otherwise H-terminated diamond(001)-(2×1) surface, reaction Br* + H* → HBr(g) (recombinative desorption) at the two atoms of one dimer (C-Br and C-H), in-plane supercell area 1.01 nm² by RPBE//r2SCAN+rVV10 (remark: not checked against measurements; the surface rearranged as it relaxed) → overall reaction energy, products separated 2.41 eV
the reaction H2* → 2 H* on Al/Ir-terminated IrAl(110) precovered with 11.7 H per nm², 1.02 nm² cell by r2SCAN+rVV10//rev-vdW-DF2 (remark: not checked against measurements) → reaction energy for separately adsorbed reactants and products -1.33 eV
In2O3 in the amorphous state, In atom (bonded to 6 O at 2.05 to 2.39 Å), non-defective cell, melt-quench realization 6 by r2SCAN with semicore states (remark: such values missed their lab check, which had only other elements; a learned potential made the glass) → quadrupole coupling constant C_Q of ¹¹⁵In -281 MHz
C1 Hf1 [Fm-3m, No. 225], Sn diffusing by the vacancy mechanism, Hf sublattice, paired with V_Hf, rich limits at the elemental references or the onset of spontaneous vacancy formation, other compounds not considered by DFT-r2SCAN (remark: this method missed its lab check; a lower resting form isn't counted; a lower path may be missing; diffusion in real samples may be far faster) → diffusion activation energy at the equilibrium vacancy concentration under Hf-rich conditions 12.48 eV, diffusion activation energy at the equilibrium vacancy concentration under C-rich conditions 11.03 eV